First-principles data

rutile SnO2 [P42/mnm], Nb on Sn's site next to Zn on Sn's site, charge +1, spin 1, about C1 symmetry, nucleus: Sn with 6 O at 2.02 to 2.20 Å, 4.93 Å from the atom with the most spin / DD-PBE0 on HSE06 geometries (remark: the isotropic part lacks core polarization) / isotropic ¹¹⁹Sn hyperfine coupling constant A_iso 67.8 MHz / ¹¹⁹Sn dipolar hyperfine coupling T (A∥ = a_iso + 2T) 3.01 MHz